the study of doping limits (r2SCAN, against HSE06's band edges) gives orthorhombic CaO3 [Aea2] a p-type doping limit above the valence-band top of -0.75 eV.

the study of doping limits (r2SCAN, against HSE06's band edges) predicts that tetragonal Ca17PbO18 [P4/mmm] has a p-type doping limit above the valence-band top of -0.57 eV and a n-type doping limit below the conduction-band bottom of 2.15 eV.

the study of doping limits (r2SCAN, against HSE06's band edges) predicts that ZnC2O4 [P21/c] has a p-type doping limit above the valence-band top of 1.52 eV and a n-type doping limit below the conduction-band bottom of 1.32 eV.

the study of doping limits (r2SCAN+rVV10, against HSE06's band edges) gives orthorhombic HgTe [Pnnm] a p-type doping limit above the valence-band top of -0.16 eV and a n-type doping limit below the conduction-band bottom of -0.11 eV.

the study of doping limits (r2SCAN, against HSE06's band edges) gives triclinic LiSiSe2 [P-1] a p-type doping limit above the valence-band top of 0.59 eV, a n-type doping limit below the conduction-band bottom of 0.67 eV and a lower doping limit of 0.59 eV.

the study of doping limits (r2SCAN, against HSE06's band edges) gives tetragonal Zn4AsS2Br [I-4] a p-type doping limit above the valence-band top of 1.00 eV, a n-type doping limit below the conduction-band bottom of 0.94 eV and a lower doping limit of 0.94 eV.

the study of doping limits (r2SCAN+rVV10, against HSE06's band edges) gives Mg2P2Se6 [R-3] a p-type doping limit above the valence-band top of 0.19 eV and a n-type doping limit below the conduction-band bottom of 0.87 eV.

the study of doping limits (r2SCAN+rVV10, against HSE06's band edges) gives monoclinic ordered CdSn0.5Ge0.5N2 [Pc] a p-type doping limit above the valence-band top of 1.57 eV and a n-type doping limit below the conduction-band bottom of -1.70 eV.

the study of doping limits (r2SCAN+rVV10, against HSE06's band edges) predicts that rhombohedral InGeSe [R-3m] has a p-type doping limit above the valence-band top of -0.69 eV and a n-type doping limit below the conduction-band bottom of -0.66 eV.

the study of doping limits (r2SCAN, against HSE06's band edges) gives tetragonal CaMgGa4Te8 [P-4] a p-type doping limit above the valence-band top of 1.84 eV.

the study of doping limits (r2SCAN, against HSE06's band edges) gives ilmenite NaBiO3 [R-3] a p-type doping limit above the valence-band top of 2.02 eV and a n-type doping limit below the conduction-band bottom of -1.50 eV.

the study of doping limits (r2SCAN+rVV10, against HSE06's band edges) gives hexagonal Ga3W2Se7 [P-6] a p-type doping limit above the valence-band top of -0.76 eV.